Simulation summary

compound & case & functional & remark & favored charge state with the Fermi energy at the 4H-SiC VBM [e] & defect charge state with the Fermi level at the conduction band edge of 4H-SiC [e] \\
\hline
near-interface V_O at the 4H-SiC(11-20)/SiO2 interface & 2-coordinated site (all Si) in amorphous SiO2, 1.7 Å away from interface 2 & HISS & one site in one model; shallow levels aren't counted; the defect moves or rebonds away from this site & 2 & 0.00 \\